Calculated properties

Task: estimate the DFT-PBEsol result for MgIrCu2 (P4/mmm).
Answer: ΔH_f -0.08 eV atom⁻¹

Task: estimate the BEEF-vdW result for HfPtSe₂Te₂ (Pm).
Answer: ΔH_f -0.64 eV atom⁻¹

Q: What does SCAN give for Ir₃Si₂ (P3̄m1)?
A: The ΔH_f is -0.73 eV atom⁻¹.

Task: estimate the DFT (r2SCAN) result for Mg₉CdIn₂ (P3̄m1).
Answer: ΔH_f -0.09 eV atom⁻¹

Q: What does rMS-RPBEl give for Hf₂ZrN (Cmmm)?
A: The ΔH_f is -0.90 eV atom⁻¹.

Task: estimate the DFT (r2SCAN) result for Al6As5Sb (P3m1).
Answer: ΔH_f -0.54 eV atom⁻¹

Task: estimate the DFT (r2SCAN) result for KLiSO₄ (F4̄3m).
Answer: ΔH_f -2.06 eV atom⁻¹

Q: What does DFT (r2SCAN) give for ScTi₂B₆ (P6/mmm)?
A: The ΔH_f is -1.04 eV atom⁻¹.